triclinic PtGe₁₃Si₁₇P in P1, No. 1
functional: r2SCAN
states at the Fermi level per eV per atom of its element (Pt 5d): 0.59
states at the Fermi level per eV per atom of its element (Ge 4s): 0.023
states at the Fermi level per eV per atom of its element (Ge 4p): 0.10
states at the Fermi level per eV per atom of its element (Si 3p): 0.095
states at the Fermi level per eV per atom of its element (P 3p): 0.16

tetragonal Zn₇AuLa₂ in P4̄m2, No. 115
functional: r2SCAN
volume: 19.7 Å³ per atom